RPBE//rev-vdW-DF2 predicts that Al(C2H5)3* → Al(C2H5)2* + C2H5* on Cl-precovered, Al-terminated Al3Ta(110) (7.2 Cl/nm²) (1.4 nm² of surface per periodic cell) (remark: the barrier may be far too high, as the path may not begin at the reactant's lowest pose; the surface itself rearranges; counts from the reactant's rearranged layer; the top may be too high, as its layer is in a higher form than the reactant's; may include a further rebuilding of the surface; it binds differently on the clean surface; the clean surface's value is doubtful) has a transition-state energy relative to that on the clean surface, both referenced to the gas phase of 0.87 eV.